Calculated properties

Within r²SCAN, CaYZnAl (F-43m) is found to have a PDOS(E_F) of calcium 3d orbitals per eV per atom of Ca of 0.48, a PDOS(E_F) of yttrium 4d orbitals per eV per atom of Y of 0.64, a PDOS(E_F) of zinc 3d orbitals per eV per atom of Zn of 0.007 and a PDOS(E_F) of aluminum 3p orbitals per eV per atom of Al of 0.22. Be1 Cs1 Mn1 Se3 (No. 63) was studied in r2SCAN+rVV10, where its PDOS(E_F) of manganese 3d orbitals per eV per atom of Mn equals 0.56 and its PDOS(E_F) of selenium 4p orbitals per eV per atom of Se equals 0.48. Within r²SCAN, Ta1 Zr3 (No. 59) is found to have a PDOS(E_F) of zirconium 4d orbitals per eV per atom of Zr of 0.70 and a PDOS(E_F) of tantalum 5d orbitals per eV per atom of Ta of 0.90. Within r²SCAN, CaLa3Zn2 (P4/mmm) is found to have a PDOS(E_F) of calcium 3d orbitals per eV per atom of Ca of 0.29, a PDOS(E_F) of lanthanum 5d orbitals per eV per atom of La of 0.95, a PDOS(E_F) of lanthanum 4f orbitals per eV per atom of La of 0.068 and a PDOS(E_F) of zinc 3d orbitals per eV per atom of Zn of 0.015.